Calculated properties

Q: What does rev-vdW-DF2 on r2SCAN+rVV10 geometries give for one H2O molecule on free-standing pristine monolayer InSe (remark: r2SCAN+rVV10 missed its lab check on the few such cases measured; bonds of the sheet break open; an electronic state is unsure; partly strain, at r2SCAN+rVV10's lattice constant)?
A: The E(highest point of passage) − E(well inside the opening) is 0.73 eV.